formula	space group	system	method	remark	result
double perovskite strontium zinc tungstate	P21/c	-1% (001) biaxial strain	DFT (LDA)	-	energy relative to the unstrained structure 1.757 meV per atom; ⟨σ∥⟩ (tension positive) -2.057 GPa
monoclinic Co2GeSi	P21	+2% (001) biaxial strain	PET-OMAD-S+D3(BJ) (machine-learned potential)	-	energy relative to the unstrained structure 9.905 meV per atom; ⟨σ∥⟩ (tension positive) 7.039 GPa
GeSi5N8	Pm	+1.6% biaxial strain in the (001) plane	GFN1-xTB (tight binding)	-	energy relative to the unstrained structure 5.869 meV per atom; ⟨σ∥⟩ (tension positive) 4.989 GPa
rhombohedral vanadium sesquioxide	R-3m	+1.6% (0001) biaxial strain, out-of-plane dimension fixed	PET-MAD-S 1.6 (machine-learned potential)	-	energy relative to the unstrained structure 11.63 meV per atom; ⟨σ∥⟩ (tension positive) 6.165 GPa
orthorhombic CoCu3Ni2	Pmmm	-1% uniaxial strain parallel to [010]	EAM (force field)	-	energy relative to the unstrained structure 0.374 meV per atom; uniaxial normal stress (compression negative) -1.009 GPa
orthorhombic Ge2Si3Sn	Imm2	-1.6% uniaxial strain parallel to [100]	DFT (PBEsol)	-	energy relative to the unstrained structure 2.444 meV per atom; uniaxial normal stress (compression negative) -2.080 GPa
Na3AsS4	P-421c	-2.4% biaxial strain in the (100) plane	MACE-MPA-0 (machine-learned potential)	-	energy relative to the unstrained structure 3.824 meV per atom; ⟨σ∥⟩ (tension positive) -1.120 GPa
rhombohedral Al2GaInSe6	R3	+2.25% shear deformation between [0001] and [1-100]	DFT (PBEsol)	-	energy relative to the unstrained structure 0.876 meV per atom; shearing stress 0.569 GPa
kyawthuite (bismuth antimonate)	C2/c	+2% (001) biaxial strain, out-of-plane dimension fixed	DFT (PBEsol)	-	energy relative to the unstrained structure 8.378 meV per atom; ⟨σ∥⟩ (tension positive) 5.276 GPa
MgZnGe2O6	R3	-0.8% uniaxial strain along [11-20]	rigid-ion Morse (force field)	-	energy relative to the unstrained structure 0.586 meV per atom; uniaxial normal stress (compression negative) -2.409 GPa
calcite-type gallium borate	-	+1.5% (0001) biaxial strain	DFT (PBE)	-	energy relative to the unstrained structure 5.377 meV per atom; ⟨σ∥⟩ (tension positive) 6.665 GPa
TiO2(B)	C2/m	+1.5% biaxial strain in the (001) plane	Buckingham (force field)	-	energy relative to the unstrained structure 6.116 meV per atom; ⟨σ∥⟩ (tension positive) 5.307 GPa
InGaO3	R32	+2% biaxial strain in the (0001) plane, other dimensions held	DFT (PBEsol)	-	energy relative to the unstrained structure 12.34 meV per atom; ⟨σ∥⟩ (tension positive) 8.874 GPa
InGaSc2N4	R3m	-3% biaxial strain in the (0001) plane	CHGNet 0.3.0 (machine-learned potential)	-	energy relative to the unstrained structure 15.22 meV per atom; ⟨σ∥⟩ (tension positive) -5.688 GPa
monoclinic Al3InN4	Cm	-1% uniaxial strain parallel to [001]	PBE+D3(BJ)	-	energy relative to the unstrained structure 0.917 meV per atom; uniaxial normal stress (compression negative) -2.502 GPa
AsBrZr	-	2D sheet, uniaxial ΔL/L0 = +2.4% along the in-plane direction orthogonal to a shortest lattice vector	DFT (PBEsol)	-	energy relative to the unstrained structure 3.445 meV per atom; uniaxial membrane stress (negative in compression) 1.209 N/m
orthorhombic O6PbSnSrTi	Pmm2	-1.5% (001) biaxial strain	MACE-MPA-0 (machine-learned potential)	-	energy relative to the unstrained structure 4.805 meV per atom; ⟨σ∥⟩ (tension positive) -3.787 GPa
orthorhombic Ga2GeMgN4	Pmm2	+2% (001) biaxial strain	DFT (PBEsol)	-	energy relative to the unstrained structure 5.872 meV per atom; ⟨σ∥⟩ (tension positive) 4.027 GPa
cubic AgIn5S8	F-43m	+2% (001) biaxial strain, out-of-plane dimension fixed	SevenNet-0 (machine-learned potential)	-	energy relative to the unstrained structure 6.860 meV per atom; ⟨σ∥⟩ (tension positive) 2.194 GPa
rutile iron(II) fluoride	P42/mnm	+1.12% shear deformation between [110] and [001]	r2SCAN+rVV10	doubtful: it includes the strain energy of another functional's geometry	energy relative to the unstrained structure 0.165 meV per atom
α-germanium selenide	Pnma	+0.75% uniaxial strain parallel to [001]	DFT (LDA)	doubtful: it relaxed to a cell whose proportions differ from the given one's by over 8%	energy relative to the unstrained structure 0.055 meV per atom; uniaxial normal stress (compression negative) 0.152 GPa
rhombohedral PtRh	R-3m	-3% (10-10) biaxial strain	SevenNet-l3i5 (machine-learned potential)	-	energy relative to the unstrained structure 32.62 meV per atom; ⟨σ∥⟩ (tension positive) -11.90 GPa
orthorhombic MgO2Zn	Pmmn	-1% (010) biaxial strain	PET-OMat-S (machine-learned potential)	-	energy relative to the unstrained structure 1.500 meV per atom; ⟨σ∥⟩ (tension positive) -2.484 GPa
α-copper indium diselenide	-	under uniaxial strain of -3% in the [001] direction, other dimensions fixed	DFT (PBEsol)	-	energy relative to the unstrained structure 5.918 meV per atom; uniaxial normal stress (compression negative) -2.547 GPa